At the DFT-PBEsol level, a (100) film of PtCo2Rh (thickness of about 7 Å, with substitution of the outermost Co by Ni) shows a density of states within about 0.2 eV of the Fermi level of 1.581 states/eV per atom, a spin polarisation near the Fermi level of -29.52 % and a largest spin moment on one atom of 1.896 μB.